Q: What does PBEsol give for MoPtNi (Imm2) (-2% uniaxial strain along [001])?
A: The density of states within about 0.2 eV of the Fermi level is 0.672 states/eV per atom, the mean Fermi velocity is 4.344 10⁵ m/s, the energy relative to the unstrained cell is 6.253 meV/atom and the uniaxial stress, positive in tension is -7.382 GPa.

Q: What does PBEsol give for ordered Hf$_{0.5}$Zr$_{0.5}$N (P-6m2)?
A: The density of states within about 0.2 eV of the Fermi level is 0.258 states/eV per atom, the shear modulus (Hill average) is 165.0 GPa, the Young's modulus (Hill average) is 412.6 GPa, the elastic constant C11 is 529.5 GPa, the elastic constant C12 is 153.3 GPa and the elastic constant C13 is 136.7 GPa.

Task: estimate the rSCAN result for PbSi (I-4m2).
Answer: density of states within about 0.2 eV of the Fermi level 0.439 states/eV per atom and mean Fermi velocity 12.26 10⁵ m/s

Q: What does WC give for cubic Laves phase TaV$_2$ (cell parameters taken from HfV$_2$)?
A: The density of states within about 0.2 eV of the Fermi level is 1.435 states/eV per atom.

Q: What does r2SCAN give for WC (Fm-3m)?
A: The density of states within about 0.2 eV of the Fermi level is 0.515 states/eV per atom, the shear modulus (Hill average) is 177.1 GPa, the Young's modulus (Hill average) is 460.3 GPa, the elastic constant C11 is 761.9 GPa, the elastic constant C12 is 193.3 GPa and the elastic constant C44 is 127.7 GPa.
Experimentally, WC (P-6m2) has a shear modulus of 265 GPa. Experimentally, WC (hexagonal, P-6m2) has a Young's modulus of 720 GPa.

Q: What does rSCAN give for TaVSiGe (Pmm2)?
A: The density of states within about 0.2 eV of the Fermi level is 0.436 states/eV per atom.

Task: estimate the r2SCAN result for TaCrN2 (Pmm2).
Answer: density of states within about 0.2 eV of the Fermi level 0.493 states/eV per atom, mean Fermi velocity 1.639 10⁵ m/s, spin polarisation near the Fermi level 87.17 % and largest spin moment on one atom 1.393 μB

Q: What does PBEsol give for TiTaNbN$_3$ (Imm2) (uniaxial [010] strain of +1%, laterally clamped)?
A: The density of states within about 0.2 eV of the Fermi level is 0.407 states/eV per atom, the energy relative to the unstrained cell is 2.270 meV/atom and the uniaxial stress, positive in tension is 7.003 GPa.

Task: estimate the r2SCAN result for LaRhGe$_3$ (I4mm) (+3% biaxial strain parallel to (110), zero out-of-plane strain).
Answer: density of states within about 0.2 eV of the Fermi level 0.307 states/eV per atom, energy relative to the unstrained cell 24.32 meV/atom and mean in-plane stress, positive in tension 6.257 GPa

Q: What does PBE give for TiRu$_2$Cu (P4/mmm) (cell parameters taken from TiRu$_2$Al)?
A: The density of states within about 0.2 eV of the Fermi level is 1.233 states/eV per atom and the mean Fermi velocity is 3.144 10⁵ m/s.

Task: estimate the WC result for hcp Cu ((11-20)-plane biaxial strain: -2.4%).
Answer: density of states within about 0.2 eV of the Fermi level 0.316 states/eV per atom, mean Fermi velocity 9.715 10⁵ m/s and mean in-plane stress, positive in tension -5.712 GPa

Q: What does LDA give for TaNbC (P3m1)?
A: The density of states within about 0.2 eV of the Fermi level is 0.324 states/eV per atom and the mean Fermi velocity is 3.375 10⁵ m/s.

Q: What does r2SCAN give for CdRuPSb (R3m)?
A: The density of states within about 0.2 eV of the Fermi level is 0.479 states/eV per atom and the mean Fermi velocity is 6.830 10⁵ m/s.

Task: estimate the AM05 result for Pt$_5$HgP (P4/mmm) ((001)-plane biaxial strain: +3.6%).
Answer: density of states within about 0.2 eV of the Fermi level 0.654 states/eV per atom

Task: estimate the AM05 result for Al$_2$PBi (R3m) (+1.5% biaxial strain parallel to (11-20), zero out-of-plane strain).
Answer: density of states within about 0.2 eV of the Fermi level 0.057 states/eV per atom

Q: What does r2SCAN give for Ga2NP (P3m1)?
A: The density of states within about 0.2 eV of the Fermi level is 0.064 states/eV per atom.